Simulation summary

We ran r²SCAN on V2Ni8Rh [C2/m] and found that its elastic stiffness constant C46 is -2.1 GPa.
When Y8P3NTe4 [R-3m] is calculated with r²SCAN, the formation energy is -1.72 eV per atom.
When Cr2GeVTe6 [R3] is calculated with r2SCAN+rVV10, the volume is 26.0 Å³/atom.
We ran r²SCAN on SrPd4SbAs2 [P4/mmm] and found that its interband ε_2 at 0.5 eV is 49, its interband ε_2 at 0.75 eV is 29, its interband ε_2 at 1 eV is 25, its interband ε_2 at 1.25 eV is 16, its interband ε_2 at 1.5 eV is 12 and its interband ε_2 at 2 eV is 9.8.
We ran r2SCAN+U on NaFeV2O7 [C2] and found that its formation energy is -2.22 eV per atom.
We ran r²SCAN on NdSm2Tb5 [Pbam] and found that its plasma energy ħω_p is 3.82 eV, its square root of the mean-square Fermi velocity is 3.82 ×10⁵ m/s, its λ × ρ_0 is 13.5 ×10⁻¹⁶ Ω m², its min. plasma freq. is 3.55 eV, its max. plasma freq. is 4.27 eV and its ρ_0λ along the best axis is 10.5 ×10⁻¹⁶ Ω m².
We ran r2SCAN+SOC on C21H15BrO [Cc] and found that its valence-band spin splitting is 1 meV and its SOC-induced conduction-band spin splitting is 0.00 meV.
We ran r2SCAN+rVV10 on C30H30N2O16Tm2 [P-1] (remark: 4f levels left out) and found that its distance to the convex hull is 147 meV/atom and its density ρ is 2.19 g/cc.
When YZn4 [Cmcm] is calculated with r²SCAN, the shear modulus is 25.1 GPa, the Young modulus is 68.7 GPa, the ν is 0.37, the density ρ is 6.59 g/cc, the bulk modulus (K) is 85.2 GPa and the universal anisotropy index A^U is 5.0.
We ran r2SCAN+rVV10 on La4AgTe2Se [P2/m] and found that its shear modulus is 24.7 GPa, its Young modulus is 65.1 GPa, its ν is 0.32, its density ρ is 6.54 g/cc, its bulk modulus (K) is 59.7 GPa and its universal anisotropy index A^U is 2.4.
We ran r²SCAN on Mg4AuGe [P4/mmm] and found that its volume is 21.7 Å³/atom.
We ran r²SCAN on Fe5Si [P-3m1] and found that its net magnetization is 2.08 μ_B/atom.